Computed values

When the (001) face of rutile tin dioxide (thickness t = 8.0 Å) is calculated with PBE+D3(BJ) (remark: doubtful: it includes the strain energy of another functional's geometry), the specific surface energy is 2.19 J m⁻².